Computed values

| Compound | Space group | Case | Method | Result |
|---|---|---|---|---|
| DyMnB4 | Pbam | - | GGA-PBE | lattice constant a 5.903 Å; lattice constant b 11.42 Å; lattice constant c 3.404 Å |
| monoclinic ordered Sb2S1.5Te1.5 | C2/m, No. 12 | under biaxial strain of -1% in the (001) plane | PBE+D3(BJ) | lattice constant a 19.93 Å; lattice constant b 4.032 Å; lattice constant c 6.957 Å; density 5.753 g/cm³; mean distance to the nearest neighbour 2.769 Å; shortest distance from Sb to its first shell of neighbours 2.607 Å |